Within DFT (r2SCAN), MgZnO2 (Pmc21) with Nb on 6.25% of the Mg sites (1.3×10²¹ cm⁻³) (ordered alloy, periodic array of neutral dopants, at the undoped r2SCAN lattice, no spin-orbit coupling) (remark: the same calculation in HSE06 missed its lab check) is found to have a calculated dopant-induced band-gap change ΔEg between host-derived band edges of -0.013 eV.
the gas-phase dissociation ZrH(vinyl)3⁻ (rearranged) → Zr(vinyl)3⁻ (rearranged) + H was studied in ωB97M-V//ωB97X-D3(BJ) (remark: not checked against measurements; a ground state's spin is unsure), where its E_diss at 0 K equals 3.10 eV.